## NbMoS2Se2 (space group Pm), neutral S vacancy (site 1 of 4), 24-atom cell, from the pure elements
PET-MAD-S 1.6 (machine-learned potential) results
remark: doubtful: it includes the strain energy of another functional's geometry
E_form: 3.35 eV

## Zr2GaN (space group #160)
r2SCAN+SOC results
remark: doubtful: it includes the strain energy of another functional's geometry
ΔEf: -1.25 eV/atom

## InGa7Te3Se5 (space group #156), neutral tellurium antisite on the selenium site (site 1 of 5), 48-atom cell, from the pure elements
rev-vdW-DF2 results
E_form: 0.41 eV

## HfZrV4 (space group #216), neutral hafnium antisite on the vanadium site, 24-atom cell
LDA results
density of states N(E) averaged over approximately EF ± 0.4 eV: 1.750 states/eV per atom